Simulation summary

Calculations on CaScIrPt [Amm2] with r2SCAN meta-GGA (remark: doubtful: it relaxed to a cell whose proportions differ from the given one's by over 8%; without LO-TO splitting) yield a highest phonon wavenumber at q = 0 (without LO–TO splitting) of 236 cm-1. With SG4, we obtain for TaV3Pd4 [P-1] (remark: doubtful: it includes the strain energy of another functional's geometry) a formation energy from the elements of -0.22 eV/atom. Calculations on Zn2NF [I4_1/amd] with SevenNet-l3i5 (machine-learned potential) yield an atomic volume of 11.5 A^3/atom. With r2SCAN meta-GGA, we obtain for TiNb3CN3 [P3m1] (-3.6% axial strain along [11-20] at fixed cross-section) an average nearest-neighbor distance ⟨dNN⟩ of 2.151 Å, a shortest bond length from Nb to its first coordination sphere of 2.155 Å and a maximum first-shell bond length around niobium of 2.269 Å. Calculations on Pb5Si10C [P3m1] with SCAN (remark: doubtful: it includes the strain energy of another functional's geometry) yield a formation energy from the elements of 0.45 eV/atom. With DSH, we obtain for Na2MgSiS4 [I-42m] a computed energy band gap of 4.98 eV. With HSE06+D3, we obtain for C7H6Bi2 [P2_1] a mean first-shell distance at the Bi site of 1.948 Å. Calculations on ScBi4Se7 [P-3m1] with r2SCAN+SOC yield an average DOS within approximately ±0.4 eV of the Fermi level of 0.399 states/eV per atom. With rVV10, we obtain for C6H6BrN [P2_1/m] (pressure: 1.5 GPa) (remark: without LO-TO splitting) a highest phonon wavenumber at q = 0 (without LO–TO splitting) of 3140 cm-1. With DFT (PBEsol), we obtain for Lu2Pt2In [P4/mbm] (remark: without LO-TO splitting) a highest phonon wavenumber at q = 0 (without LO–TO splitting) of 147 cm-1. Calculations on Ru3Ni [Imm2] with HSE06 hybrid DFT yield a speed of sound (shear waves, polycrystal) of 3.599 km/s and a Debye temperature ΘD from the average sound velocity of 513.8 K. With rVV10, we obtain for COSe [R3m] a formation energy from the elements of -0.39 eV/atom. Calculations on SrCrFeP2 [I-4m2] with DFT (PBEsol) (remark: without LO-TO splitting) yield a highest phonon wavenumber at q = 0 (without LO–TO splitting) of 427 cm-1. With BEEF-vdW, we obtain for Al6As3Sb2Bi [C2/m] an average DOS within approximately ±0.4 eV of the Fermi level of 0.397 states/eV per atom. With DFT-LDA, we obtain for Au2AgSb [P4/mmm] an average DOS within approximately ±0.2 eV of the Fermi level of 0.319 states/eV per atom and a mean Fermi speed of 10.02 10⁵ m/s. Calculations on PbSnS2 [Amm2] with rVV10 yield a computed direct band gap of 0.813 eV. Calculations on SiBiTe3 [R-3] with HSE06+D3 yield an atomic volume of 33.8 A^3/atom. Calculations on Mo12IrRh3 [Fm-3] with r2SCAN meta-GGA yield a computed energy band gap of 0.00 eV. Calculations on RuPtNi4 [C2/m] with DFT (PBEsol) yield a formation energy from the elements of 0.04 eV/atom. With DFT (PBEsol), we obtain for V4WC4O [R-3m] an atomic volume of 9.2 A^3/atom. With WC, we obtain for CrBiO3 [Pm-3m] (remark: not the ground state; doubtful: it includes the strain energy of another functional's geometry) a formation energy from the elements of -1.49 eV/atom. Calculations on Fe4CoNi15 [P4/mmm] with HSE06 hybrid DFT yield an atomic volume of 11.2 A^3/atom. With r2SCAN meta-GGA, we obtain for Y4RuNi3 [P4/mmm] an a of 3.379 Å, a unit-cell edge length c of 13.48 Å, a crystal density of 6.828 g/cm^3 and an average nearest-neighbor distance ⟨dNN⟩ of 2.913 Å. Calculations on NaGaSb [C2/m] with PET-OMat-S (machine-learned potential) yield a bulk modulus B0 of 23 GPa.